Simulation summary

- PtAu(10-10) slab (space group P6$_3$/mmc, hexagonal), d$_{slab}$ = 14.5 Å: LDA work function Φ 5.84 eV
- YVGe(100) slab (space group P4/nmm, tetragonal), d$_{slab}$ = 5.8 Å: r2SCAN (remark: doubtful) work function Φ 3.51 eV
- Au5Cu (space group Amm2), (010) surface, 8.5 Å film: HSE06 work function Φ 4.90 eV
- Pd2Au6Al, (100) film, about 14 Å thick (on the ordered crystal's own axes), with Ag for the outermost Au: r2SCAN work function Φ 4.45 eV
- MgPt2Al (space group I4/mmm), (100) surface, 10.2 Å film: HSE06 work function Φ 4.45 eV
- YB2C (space group Pbam), (100) surface, 13.4 Å film: HSE06 work function Φ 2.97 eV
- Y$_5$GeTe$_4$(001) slab (space group I4/m, tetragonal), d$_{slab}$ = 9.0 Å: r2SCAN work function Φ 2.91 eV
- In2Se (space group Cmcm), (001) surface, 6.0 Å film: PBEsol work function Φ 3.62 eV
- ZrNbO4 (space group C2/m), (001) surface, 12.8 Å film: PBEsol (remark: doubtful: a missing or small moment may come from starting with too little spin, or none) work function Φ 2.48 eV
- NiPS(110) slab (space group Pca2$_1$, orthorhombic), d$_{slab}$ = 7.7 Å: BEEF-vdW work function Φ 5.41 eV
- Ti$_4$GaC$_2$S(11-20) slab (space group P-6m2, hexagonal), d$_{slab}$ = 7.8 Å: HSE06 work function Φ 3.22 eV
- ZrNb$_2$C$_2$(100) slab (space group Immm, orthorhombic), d$_{slab}$ = 8.1 Å: PBEsol work function Φ 3.49 eV